Within r2SCAN, Zr2NiAsP (P63/mmc, hexagonal) is found to have an enthalpy of formation of -1.31 eV per atom.